Computed values

RPBE//rev-vdW-DF2 gives the reaction MoF4* → MoF3* + F* on Mo/Si-terminated tetragonal MoSi2(110) an intrinsic activation energy of the surface step, from the adsorbed reactant of 0.77 eV.
r2SCAN+rVV10//rev-vdW-DF2 predicts that the reaction Ta(HF)N* → TaN* + HF* on N-terminated ε-TaN(10-11) (remark: the same calculation in rev-vdW-DF2 missed its lab check; a reactant or product has no intact minimum) has an intrinsic activation energy of the surface step, from the adsorbed reactant of 0.43 eV.
r2SCAN+rVV10//rev-vdW-DF2 gives the transfer of one chlorine atom from ScCl3* to the surface, leaving ScCl2*, on H-modified Al3Sc(111) (Al/Sc-terminated, 10.3 preadsorbed H/nm²) (lateral cell area: 1.16 nm²) (remark: the same calculation in rev-vdW-DF2 missed its lab check on clean surfaces' barriers; the barrier may be far too high, as the path may not begin at the reactant's lowest pose; the layer rearranges into a higher form than its reference, and a lower one may exist) an intrinsic activation energy of the surface step, from the adsorbed reactant of 0.92 eV, an ETS relative to the gas-phase reactant of -1.59 eV and a ΔETS relative to the clean surface (gas-phase reference for both) of 0.79 eV.
r2SCAN+rVV10//rev-vdW-DF2 predicts that oxygen atom transfer from adsorbed NiO(Me-amd) to the Ni(111) surface leaving adsorbed Ni(Me-amd) (Me-amd: N,N'-dimethylacetamidinate) (remark: the same calculation in rev-vdW-DF2 missed its lab check) has an intrinsic activation energy of the surface step, from the adsorbed reactant of 0.42 eV.
optB88-vdW//rev-vdW-DF2 predicts that the reaction Ru(EtCp)2* → Ru(cyclo[C(CHCH3)CHCHCHCH])(EtCp)* + H* on Ru(0001) precovered with 7.5 O per nm² (lateral cell area: 1.59 nm²) (remark: the same calculation in rev-vdW-DF2 missed its lab check on clean surfaces' barriers; the barrier may be too high, as the path starts above the reactants' lowest state) has an intrinsic activation energy of the surface step, from the adsorbed reactant of 0.89 eV and a ΔETS relative to the clean surface (gas-phase reference for both) of 0.41 eV.
RPBE//rev-vdW-DF2 gives the reaction Al(acac)I* → Al(acac)* + I* on Al-terminated θ-CuAl2(001) (acac: acetylacetonate) (remark: the surface itself rearranges; the top lies below the separated reactants or products) an intrinsic activation energy of the surface step, from the adsorbed reactant of 0.68 eV.
optB88-vdW//rev-vdW-DF2 predicts that Ta(C2H5)(CH3)3Cl(a) → Ta(C2H4)(CH3)3Cl(a) + H(a) on the Al-terminated (110) face of Al3Ta (remark: the same calculation in rev-vdW-DF2 missed its lab check; the barrier may be far too high, as the path may not begin at the reactant's lowest pose; further bonds break past the saddle) has an intrinsic activation energy of the surface step, from the adsorbed reactant of 0.88 eV.
optB88-vdW//rev-vdW-DF2 predicts that the elementary step Ni(CH2CHCH2)* → Ni(CH2CHCH)* + H* over Al/Ni-terminated NiAl(110) with 12.8 Al adatoms per nm² (lateral cell area: 0.94 nm²) (remark: the same calculation in rev-vdW-DF2 missed its lab check on clean surfaces' barriers; the barrier may be too high, as the path starts above the reactants' lowest state; the surface itself rearranges; the barrier may be too low, as DFT didn't follow the whole path) has an intrinsic activation energy of the surface step, from the adsorbed reactant of 1.98 eV and a reverse reaction barrier with respect to separately adsorbed products of 1.25 eV.
rev-vdW-DF2 predicts that the reaction CCH2CH2CCCHCHC* → CCH2CH2C* + CCHCHC* on Ir(111) (remark: this method missed its lab check) has an intrinsic activation energy of the surface step, from the adsorbed reactant of 1.54 eV.
optB88-vdW//rev-vdW-DF2 predicts that the dissociation of adsorbed SiH3F into adsorbed SiH2F and H on Mo(111) (remark: the same calculation in rev-vdW-DF2 missed its lab check; it probably has a faster way to split) has an intrinsic activation energy of the surface step, from the adsorbed reactant of 0.03 eV and an ETS relative to the gas-phase reactant of -1.36 eV.
RPBE//rev-vdW-DF2 gives the reaction CH3NH* → CH3* + NH* on Si-terminated C54-TiSi2(111) an intrinsic activation energy of the surface step, from the adsorbed reactant of 1.85 eV.
optB88-vdW//rev-vdW-DF2 gives the dissociation step c-CH(SiCl3)CHCHCHCH(ad) → c-C5H5(ad) + SiCl3(ad) on the Si-terminated (011) facet of PtSi (axis convention b < a < c) (remark: the same calculation in rev-vdW-DF2 missed its lab check; only an estimate, as no saddle converged) an intrinsic activation energy of the surface step, from the adsorbed reactant of 2.13 eV and an ETS relative to the gas-phase reactant of -0.07 eV.
RPBE//rev-vdW-DF2 predicts that the elementary step Al(CH3CH(CH2)CH3)Br2* → CH3CH(CH2)CH3* + AlBr2* on Al3Ti(110) with Al termination has an intrinsic activation energy of the surface step, from the adsorbed reactant of 0.48 eV and an ETS relative to the gas-phase reactant of -0.32 eV.
RPBE//rev-vdW-DF2 gives the reaction Rh(C2H4)2(Cp)* → Rh(C2H4)(Cp)* + C2H4* on Si-terminated MnP-type RhSi(011) (axes b < a < c) (remark: the reactant is unbound in this method, so this means little) an intrinsic activation energy of the surface step, from the adsorbed reactant of 0.55 eV.
r2SCAN+rVV10//rev-vdW-DF2 predicts that SiClF3_ad → SiF3_ad + Cl_ad on δ-Ni2Si (100) (Ni-terminated, axes b < a < c) (remark: the same calculation in rev-vdW-DF2 missed its lab check) has an intrinsic activation energy of the surface step, from the adsorbed reactant of 0.29 eV and an ETS relative to the gas-phase reactant of -0.36 eV.
r2SCAN+rVV10//rev-vdW-DF2 predicts that the dissociation of adsorbed O3 into adsorbed O2 and O on Cu(111) (remark: the same calculation in rev-vdW-DF2 missed its lab check; it probably has a faster way to split) has an intrinsic activation energy of the surface step, from the adsorbed reactant of 0.07 eV and an ETS relative to the gas-phase reactant of -2.93 eV.
r2SCAN+rVV10//rev-vdW-DF2 gives the dissociation of adsorbed CH3CH2CH into adsorbed CH3CH2C and H on Rh(111) (remark: the same calculation in rev-vdW-DF2 missed its lab check; the slab's lower magnetic state isn't used) an intrinsic activation energy of the surface step, from the adsorbed reactant of 0.02 eV.
optB88-vdW//rev-vdW-DF2 gives the reaction COOH* → CO* + OH* on Co/Si-terminated CoSi(100) (remark: the same calculation in rev-vdW-DF2 missed its lab check; the saddle is mainly another motion than the bond's breaking) an intrinsic activation energy of the surface step, from the adsorbed reactant of 0.59 eV.
r2SCAN+rVV10//rev-vdW-DF2 predicts that TaBr4(a) → TaBr3(a) + Br(a) on the Si-terminated (10-12) face of TaSi2 (remark: the same calculation in rev-vdW-DF2 missed its lab check) has an intrinsic activation energy of the surface step, from the adsorbed reactant of 0.03 eV.
optB88-vdW//rev-vdW-DF2 predicts that the fragmentation of surface-bound CH3NH2 into CH3 and NH2 adsorbates on NiSi(010) (Ni and Si in the terminating layer, unit cell edges b < a < c) (remark: the same calculation in rev-vdW-DF2 missed its lab check) has an intrinsic activation energy of the surface step, from the adsorbed reactant of 1.91 eV and an ETS relative to the gas-phase reactant of 0.50 eV.
RPBE//rev-vdW-DF2 predicts that the reaction AlHCl* → AlCl* + H* on Al/Co-terminated CoAl(110) has an intrinsic activation energy of the surface step, from the adsorbed reactant of 0.02 eV.
optB88-vdW//rev-vdW-DF2 gives the reaction SiH2N(CH3)2* → N(CH3)2* + SiH2* on Si-terminated HfSi(210) (axes b < c < a) (remark: the same calculation in rev-vdW-DF2 missed its lab check) an intrinsic activation energy of the surface step, from the adsorbed reactant of 0.83 eV.
r2SCAN+rVV10//rev-vdW-DF2 predicts that the reaction CN* → C* + N* on Mo/N-terminated β-Mo2N(001) (remark: the same calculation in rev-vdW-DF2 missed its lab check; a lower path, on which other bonds change too, may exist) has an intrinsic activation energy of the surface step, from the adsorbed reactant of 2.00 eV.
rev-vdW-DF2 gives the dissociation of adsorbed CF2O into adsorbed CF2 and O on Co(0001) (remark: this method missed its lab check) an intrinsic activation energy of the surface step, from the adsorbed reactant of 0.64 eV and an ETS relative to the gas-phase reactant of 0.14 eV.